Computed values

At the TASK level, interstitial H near the interface of pseudomorphic Ge on Si(001) (5.8 Å into the Ge from interface 1, bonded to 2 Ge at charge +1, bonded to 1 Ge at charge -1) (remark: one site in one model; shallow levels aren't counted) shows a stable charge across the gap of Ge of -1 e.
According to HSE06, a regular Ge-Ge bond with 2 added F atoms near the nitrided GeO₂/Ge(001) interface (1.1 Å into the Ge from interface 2) (remark: one site in one model; shallow levels aren't counted) has a stable charge across the gap of Ge of 0.00 e.
At the HSE06 level, a germanium dangling bond with three germanium neighbors after chlorine addition, close to the interface of Al₂O₃ with Ge(001) (0.3 Å into the Ge from interface 1, the upper (001) face of Ge against Al2O3) (remark: one site in one model; shallow levels aren't counted; a lower structure may be missing; the passivant also bonds to other atoms) shows a stable charge across the gap of Ge of 0.00 e.